DFT results

formula  symmetry  functional  bulk modulus B [GPa]
Si2O3Te  No. 4  r2SCAN+rVV10  26